compound; space group; method; remark; frequency of the strongest infrared line in HSE06 [cm⁻¹]
Cr2UO6; P-31m, no. 162; hybrid DFT (HSE06); with a line 84% as strong at 474 cm⁻¹; 454
Ag2CrF8; P-1, no. 2; hybrid DFT (HSE06); relaxed again to an a axis 16% longer than its try's, with a line 84% as strong at 556 cm⁻¹; 531
perovskite YCrO3; -; hybrid DFT (HSE06); with a line 96% as strong at 470 cm⁻¹; 412
Bi3ScO6; R-3, no. 148; hybrid DFT (HSE06); with a line 94% as strong at 310 cm⁻¹; 146
trirutile NiSb2O6; -; hybrid DFT (HSE06); with a line 99% as strong at 481 cm⁻¹; 669
Zn2Ti3O8; P4332, no. 212; hybrid DFT (HSE06); with a line 84% as strong at 309 cm⁻¹; 529
Cd6MnO8; Fm-3m, no. 225; hybrid DFT (HSE06); with a line 91% as strong at 222 cm⁻¹; 460
LaCoO3; R-3c; hybrid DFT (HSE06); with a line 84% as strong at 437 cm⁻¹; 538